We ran r²SCAN on HfFeAl in Cmcm and found that its shear modulus is 94 GPa and its Young's modulus is 228 GPa.

We ran r2SCAN+U+rVV10 on MgCo4(TeO3)4Cl2 in C2/c and found that its largest atomic moment is 2.58 μB, its magnetisation is 0.00 T and its lead of parallel spins over the best other order is -5 meV per magnetic atom.

We ran r²SCAN on the (3 3 1) face of Ta2ReOs in Fm-3m and found that its work function is 4.43 eV.

When Dy4NiAl in F-43m is calculated with r²SCAN, the bulk modulus is 63 GPa.

When Sc3AsTe3 in I4132 is calculated with HSE06, the calculated band gap is 0.00 eV.

We ran r2SCAN+DMFT at 600 K with a fixed double counting, paramagnetic on WFe2 Laves phase and found that its paramagnet's gap by DMFT is 0.0 eV, its largest instantaneous local moment along one axis by DMFT is 1.92 μB and its paramagnet's largest lasting local moment along one axis by DMFT is 0.66 μB.

When TlGaSe2 in I4/mcm is calculated with r²SCAN, the density is 6.72 g/cm³, the energy above competing phases is 11 meV/atom and the cohesive energy is 3.18 eV/atom. In the lab, it shows a density of 6.72 g/cm³ (TlSe type, high-pressure form II, directly measured density).

When Ca4N2ClF in R-3m is calculated with r²SCAN, the energy of formation is -2.04 eV/atom.

When ScCo3B2 in P6/mmm is calculated with r²SCAN, the largest atomic moment is 0.55 μB, the magnetisation is 0.00 T, the size of the spin polarisation at Fermi level is 0.00 % and the lead of parallel spins over the best other order is -12 meV per magnetic atom.

We ran r2SCAN+rVV10 on Nd2Zr3O8Cl2 in Pbcn and found that its energy of formation is -3.55 eV/atom.

When Zr3Pd4Sb4 in P-43m is calculated with r²SCAN, the volume is 23.0 Å³/atom.

We ran PBEsol+DMFT at 600 K with a fixed double counting on Fe4CoAl in P4/mmm and found that its magnetic ions' share of the states at the poorer edge of the gap by DMFT, taken as 0 if there is no gap or a wide band sets it is 0.00 % and its mean lasting moment of the Fe atoms by DMFT is 1.62 μB.